First-principles data

r2SCAN run on C (space group Fd-3m), under a constant hydrostatic pressure of 4 GPa, in tension along [100], other stresses relaxed, stress and strain counted from the hydrostatic state (remark: not checked against measurements; in r2SCAN an instability sets in before the peak) finished: ideal strength in tension (first peak of the true stress vs. strain curve) = 222.7 GPa, ε_eng at peak tensile stress = 37.5 %
ωB97M-V//r²SCAN+rVV10 run on fluorinated (110) facet of rutile-phase TiO2 bearing 5.2 terminally bonded and 5.2 bridge-bonded fluorine atoms per nm², etch step *TiF2 + HF(g) → *TiF2-F + H (on 1 O) (HF splitting its H-F bond), 1.15 nm² cell, site where one titanium atom initially has bonds of 1.86, 1.90, 1.90 and 2.02 Å to oxygen and 1.97 and 1.97 Å to fluorine (remark: not checked against measurements; sensitive to the slab's thickness; the surface is metastable, as it has a lower form) finished: forward activation barrier starting from the adsorbed reactant = 1.27 eV, ETS relative to the separated reactants = 1.02 eV, reverse activation energy = 0.47 eV, highest overall barrier between any state and a later state on the energy profile = 1.27 eV
r²SCAN+rVV10 run on 5-atom Bi nucleus on H-terminated Si(111) (1 H per top Si), most stable flat-lying geometry (remark: the program warned about an electronic state) finished: shortest intracluster Bi–Bi distance = 2.83 angstrom, nearest-neighbour distance to surface H = 3.07 angstrom, net atomic charge summed over the cluster, Bader method = 0.13 e, Hirshfeld net spin population N↑ − N↓ of the cluster = 1.0 μ_B, E_adh, frozen free-cluster reference (positive = bound) = 0.67 eV
ωB97M(2)//PBE0-D3(BJ) run on gas-phase reaction WOI4 → WI4 + O (remark: not checked against measurements) finished: enthalpy of reaction at 298 K = 563.7 kJ mol⁻¹
r²SCAN+rVV10 run on ZrO2 (polar orthorhombic, Pca2_1) co-doped with La on 6.25% and Ge on 3.12% of cation sites, with charge-compensating vacancies on 1.56% of the O sublattice, fully relaxed, single Zr29La2GeO63 SQS (remark: not checked against measurements; uncertain, as one strain is very soft) finished: Hill average of the bulk modulus, KH = 202 GPa, Hill average of the shear modulus, μH = 85 GPa
r²SCAN-D4//ωB97X-D3(BJ) run on gaseous GeHI, name: iodogermylene (remark: this method's mean absolute error is over its lab check's limit) finished: vertical ionisation energy (VIE) = 8.86 eV
r²SCAN ΔSCF on r²SCAN+rVV10 geometries run on Mo(110), with half a layer of O in threefold hollows (2×1), O atom (in C4H10AlO; bonded to C and Al, and to Mo of the surface) of reacted AlMe2(OiPr) (split into C4H10AlO (on Mo and O) and CH3 (on Mo)), coverage 0.89 per nm² (remark: not checked against measurements; other products may be lower) finished: core-level O 1s binding-energy shift (relative to O bonded to C and Al in gaseous AlMe2(OiPr), after adding the adsorbate-free surface's work function) = -0.01 eV, initial-state part of the O 1s shift (relative to O bonded to C and Al in gaseous AlMe2(OiPr), after adding the adsorbate-free surface's work function) = 2.42 eV, final-state (screening) part of the O 1s shift (relative to O bonded to C and Al in gaseous AlMe2(OiPr), after adding the adsorbate-free surface's work function) = -2.43 eV
r2SCAN run on a-In-Ga-O (In:Ga = 1:2) containing an O_i defect, site that at defect charge 0 hosts a peroxo group, with two O–Ga bonds of 1.91 and 1.94 Å from one O and two of 1.99 and 2.03 Å from the other (remark: a learned potential made the glass; not checked against measurements, and a related check on crystals missed; one site in one model) finished: (0/2-) transition level above the valence band = 1.01 eV
scalar-relativistic r²SCAN run on isolated neutral Br–Ta atom pair, lowest-energy electronic solution found, vs. two non-interacting atoms (remark: not checked against measurements; lacks spin-orbit coupling, which matters here) finished: potential energy of interaction with the atoms 1.1 Å apart = 131.0 eV, potential energy of interaction with the atoms 1.2 Å apart = 85.40 eV, potential energy of interaction with the atoms 1.3 Å apart = 54.77 eV, potential energy of interaction with the atoms 1.4 Å apart = 34.52 eV, potential energy of interaction with the atoms 1.5 Å apart = 21.10 eV, potential energy of interaction with the atoms 1.6 Å apart = 12.14 eV
LAK on r²SCAN geometries run on amorphous mixed oxide of indium, gallium and zinc in the atomic proportions 4:2:3, O atom (bonded to 2 In and 2 Zn; 3.85 Å from the defect) at an O vacancy (charge 0; the missing O was bonded to 2 In and 2 Ga; nearest metals Ga at 1.5 Å, Ga at 1.9 Å, In at 2.4 Å, In at 2.5 Å and Zn at 3.5 Å) (remark: such values missed their lab check; a learned potential made the glass; it may ionize in a larger cell) finished: ¹⁷O NMR quadrupolar coupling parameter C_Q = -1.95 MHz
ωB97M-V//r²SCAN+rVV10 run on beta-Si3N4 (0001) with 6.0 OH and 6.0 NH groups per nm², reaction O-H* + MoO2(acac)2 → O-MoO2(acac)* + Hacac (MoO2(acac)2 = bis(acetylacetonato)dioxomolybdenum), 1.50 nm² supercell (remark: not checked against measurements; the slab has a lower form) finished: adsorbed-product state energy with respect to the isolated reactants = -1.10 eV, reaction energy to the fully separated products, referenced to the separated reactants = -0.38 eV, energy cost of desorbing the volatile by-product = 0.72 eV
B3LYP-D4/C-PCM with 12 explicit outer waters run on aqueous C3H3N2⁻ ion, singlet; ligand, in any protonation state: imidazole finished: average number of hydrogen bonds donated to outer-sphere water molecules = 0.0, average number of hydrogen bonds accepted from outer-sphere water molecules = 4
r2SCAN run on a-InGaZnO4 model prepared by cooling at 270 K/ps, O atom (bonded to 1 In and 2 Ga; 2.89 Å from the defect) at interstitial H (charge +1; as a hydroxyl; nearest metals Ga at 2.3 Å, Ga at 2.5 Å, In at 3.2 Å, Ga at 3.4 Å and In at 3.5 Å) (remark: not checked against measurements; a learned potential made the glass; includes a lasting rearrangement of the glass; without the cell's charged background, about 0.2 eV higher per unit of positive charge; with the core hole its sign may differ) finished: initial-state ΔBE(O 1s) vs. the O mean in the defect-free film = 0.56 eV, initial-state ΔBE(O 1s) vs. the same atom without the defect = -0.05 eV
r²SCAN ΔSCF on r²SCAN+rVV10 geometries run on pristine (110) facet of rutile-type SnO2, Cl atom (in ClMoO2; bonded to Mo, and to Sn of the surface) of the adsorbed product of the step MoO2Cl2 → MoO2Cl* + Cl*, at a coverage of 0.78/nm² (remark: not checked against measurements; the product may have lower forms) finished: Cl 2p3/2 core-level shift with respect to Mo-bound Cl in gaseous MoO2Cl2 = -1.05 eV, initial-state Cl 2p3/2 chemical shift referenced to Mo-bonded Cl in the free MoO2Cl2 molecule = 0.40 eV, final-state effect on the Cl 2p3/2 core-electron binding energy shift from Cl bonded to Mo in gaseous MoO2Cl2 = -1.45 eV
LAK + Boltzmann transport with a constant mean free path run on CsCl-type MgLa, after r2SCAN structural relaxation (remark: not checked against measurements) finished: [ρ(B) − ρ(0)]/ρ(0) (orbital, B ⊥ J, mean of three axes, Bλ = 100 T nm) = 0.38 %, [ρ(B) − ρ(0)]/ρ(0) (orbital, B ⊥ J, mean of three axes, Bλ = 1000 T nm) = 12 %, orbital Δρ/ρ (B ∥ I, three-axis average, Bℓ = 100 T nm) = 0.17 %, orbital Δρ/ρ (B ∥ I, three-axis average, Bℓ = 1000 T nm) = 6.3 %
r²SCAN on r²SCAN+rVV10 geometries run on amorphous SiO2 network, one He atom, one amorphous cell, at its Si7O7 ring bottleneck, nearest atom 2.12 Å from the center in the gas-free matrix, minimum penetrant–matrix distance He–O 2.35 Å (remark: not checked against measurements; a learned potential made the glass) finished: bottleneck energy of the easiest permeation path through the glass, relative to the permeant in vacuum = 0.23 eV, diffusion activation energy ED (maximum along the most favourable pathway through the glass, measured from the most stable site) = 0.24 eV
rev-vdW-DF2 on r²SCAN+rVV10 geometries run on isolated sodium atom on a free-standing hexagonal BN monolayer with a single nitrogen vacancy (remark: the same calculation in r2SCAN+rVV10 missed its lab check) finished: maximum binding energy over all sites, relative to the free atom (positive = bound) = 1.07 eV, transition-state energy for penetration relative to the free atom = 3.69 eV, energy change from an adatom on the pristine sheet to the most stable site = -0.92 eV, ETS for penetration vs. adatom on the pristine sheet = 3.84 eV
PBE0-D3(BJ)//ωB97X-D3(BJ) run on H⁻ + (CH3)2CHNHCH(CH2)CH3⁺ (rearranged) ion-pair channel of gas-phase HNiPr2 under electron impact, parent molecule: diisopropylamine (remark: not checked against measurements) finished: thermochemical threshold at 0 K = 7.87 eV
r²SCAN+rVV10 run on hydroxylated monoclinic ZrO2(-111), with 4.5 bridging OH per nm², loss peak (mostly the O-H stretch of OH bonded to two Zr; the higher in wavenumber of 2 such) in the infrared difference spectrum (after less before, reacting groups only, field normal to the surface, 20 cm-1 line width) of the step O-H* + MoO2Cl2 → O-MoO2Cl* + HCl, 1.3 nm² cell (remark: such values missed their lab check in r2SCAN+rVV10; the product may have lower forms) finished: harmonic wavenumber = 3775 cm^-1
LAK ΔSCF on r²SCAN geometries run on amorphous mixed oxide of indium, gallium and zinc in the atomic proportions 1:1:2, O atom (neighbours Ga at 1.84 Å (which has 5 O), Zn at 1.98 Å (4 O), In at 2.11 Å (5 O), In at 2.35 Å (6 O)), pristine structure from quench run 3 (remark: not checked against measurements; a learned potential made the glass) finished: ΔEB(O 1s) with respect to the pristine-film O average = -0.08 eV
r²SCAN-D4/SMD//B3LYP-D4 run on the aqueous cleavage of the Si-O bond of SiF3-OSi(OH)2F (a cluster model of SiO2) by HF2⁻, 3 further explicit waters, etchant at 1 mol/L, associative path (remark: this method missed its lab check) finished: fourth transition-state free energy with respect to infinitely separated reactants (silicon–oxygen bond cleavage, 25 °C) = -40.8 kJ mol⁻¹, relative free energy of the product complex (PC) at 25 °C, with the sum of the isolated reactants set to zero = -60.7 kJ mol⁻¹
rev-vdW-DF2//r²SCAN+rVV10 run on hydroxylated α-Al2O3(0001), with 15.3 bridging OH per nm², reaction O-H* + SiH2Cl2 → O-SiH2Cl* + HCl (first ligand exchange), 1.37 nm² cell (remark: not checked against measurements) finished: E_ads of the unreacted molecule (negative = bound) = -0.52 eV, reaction energy with both reactants and products at infinite separation = 0.10 eV, overall reaction energy at the best site found, separated reactants to separated products = -0.38 eV, energy of reaction from isolated reactants to adsorbed products, before any product desorbs = -0.23 eV, energy needed to release the adsorbed product into the gas phase = 0.33 eV
optB88-vdW//rev-vdW-DF2 run on Ru(0001) with adsorbed cyclo-CH2CHCHCHCHCH (remark: the same calculation in rev-vdW-DF2 missed its lab check) finished: formation energy with CH4(g) and H2(g) as reference states = 4.05 eV
rev-vdW-DF2 run on acetylacetonate species AlH2(acac) adsorbed on the (111) face of nickel, acac: acetylacetonate (remark: a bond is so stretched that an adsorbate may be little more than its pieces; a pose with a barely broken bond is lower; some starts fell apart, so it may be short-lived) finished: nearest-neighbour Al_ads–Ni_surf distance = 2.31 angstrom, nearest-neighbour C_ads–Ni_surf distance = 2.00 angstrom, nearest-neighbour O_ads–Ni_surf distance = 2.16 angstrom, nearest-neighbour H_ads–Ni_surf distance = 1.51 angstrom, longest carbon-carbon bond length in the adsorbate = 1.51 angstrom, maximum Al-O bond length within the adsorbate = 1.88 angstrom